Calculated properties

When Al5InSb6 (P31m) is calculated with LDA (remark: doubtful: it includes the strain energy of another functional's geometry), the energy of mixing from InSb and AlSb in the P63mc structure is 0.702 meV/atom.